{"compound": "CdInPS", "space_group": "R3m", "method": "PBEsol", "elastic stiffness constant C33 [GPa]": 110.4, "elastic stiffness constant C44 [GPa]": 21.27, "VRH Poisson's ratio": 0.326, "speed of sound (longitudinal, polycrystalline) [km s⁻¹]": 4.497, "transverse elastic wave velocity in the polycrystal [km s⁻¹]": 2.283, "ΘD (elastic) [K]": 260.1}
{"compound": "HfTi2S2Se4", "space_group": "P3m1", "system": "on the lattice of HfZr2S2Se4", "method": "r2SCAN+D3(BJ)", "elastic stiffness constant C33 [GPa]": 18.68, "VRH Poisson's ratio": 0.147}
{"compound": "MgYRh2Si2", "space_group": "P-3m1", "method": "PBEsol", "elastic stiffness constant C33 [GPa]": 177.1, "elastic stiffness constant C44 [GPa]": 66.15, "VRH Poisson's ratio": 0.272, "speed of sound (longitudinal, polycrystalline) [km s⁻¹]": 5.803, "transverse elastic wave velocity in the polycrystal [km s⁻¹]": 3.247, "ΘD (elastic) [K]": 423.3}
{"compound": "Y2SSe2", "space_group": "R3m", "system": "on the lattice of Bi2SSe2", "method": "r2SCAN+D3(BJ)", "elastic stiffness constant C33 [GPa]": 22.68, "elastic stiffness constant C44 [GPa]": 4.94, "VRH Poisson's ratio": 0.259}
{"compound": "SiGe", "space_group": "P3m1", "method": "HSE06", "elastic stiffness constant C33 [GPa]": 193.4, "elastic stiffness constant C44 [GPa]": 53.75, "VRH Poisson's ratio": 0.203, "empirical-model Hv [GPa]": 9.524, "speed of sound (longitudinal, polycrystalline) [km s⁻¹]": 6.578, "transverse elastic wave velocity in the polycrystal [km s⁻¹]": 4.014}
{"compound": "SrAg2Ga3", "space_group": "P6/mmm", "method": "PBEsol", "elastic stiffness constant C33 [GPa]": 157.7, "elastic stiffness constant C44 [GPa]": 36.07, "VRH Poisson's ratio": 0.278, "speed of sound (longitudinal, polycrystalline) [km s⁻¹]": 4.031, "transverse elastic wave velocity in the polycrystal [km s⁻¹]": 2.237, "ΘD (elastic) [K]": 275.0}
{"compound": "SrPdCl6", "space_group": "R-3", "method": "PBEsol", "elastic stiffness constant C33 [GPa]": 45.29, "elastic stiffness constant C44 [GPa]": 13.14, "transverse elastic wave velocity in the polycrystal [km s⁻¹]": 1.633, "ΘD (elastic) [K]": 187.1}
{"compound": "Ti2Sn", "space_group": "P63/mmc", "method": "r2SCAN", "elastic stiffness constant C33 [GPa]": 263.9, "elastic stiffness constant C44 [GPa]": 56.98, "VRH Poisson's ratio": 0.269, "speed of sound (longitudinal, polycrystalline) [km s⁻¹]": 5.699, "transverse elastic wave velocity in the polycrystal [km s⁻¹]": 3.203, "ΘD (elastic) [K]": 403.8}